DFT results

* zinc-blende cadmium sulfide, N substitutional on S, chemical potentials referenced to the elemental phases: r2SCAN with HSE06 band edges (remark: not checked against measurements) energy of defect formation with the Fermi level at the gap centre 3.85 eV, most stable charge state with the Fermi level at midgap -1 e
* ferroelectric lithium tantalate, In substitutional on Li, chemical potentials referenced to the elemental phases: r2SCAN with HSE06 band edges (remark: not checked against measurements) energy of defect formation with the Fermi level at the gap centre 0.97 eV, most stable charge state with the Fermi level at midgap 2 e
* ordered Hf$_{0.5}$Zr$_{0.5}$O$_2$ in P2$_1$, monoclinic, Bi substitutional on Zr, ordered structure, atoms exchanged with the bulk elements: HSE06 hybrid DFT (remark: a hybrid suits this metal reservoir poorly; not checked against measurements) energy of defect formation with the Fermi level at the gap centre 8.04 eV, most stable charge state with the Fermi level at midgap -1 e, ΔE$_f$(q = +1) with the Fermi energy at the VBM 6.94 eV, ΔE$_f$(q = -1) with the Fermi energy at the VBM 10.92 eV
* C-type yttrium oxide, Li substitutional on Y, Wyckoff 8a site with 6 O neighbours, mean distance 2.28 Å, chemical potentials set to the elemental phases: rev-vdW-DF2 with HSE06 band edges (remark: not checked against measurements) energy of defect formation with the Fermi level at the gap centre 5.98 eV, most stable charge state with the Fermi level at midgap -2 e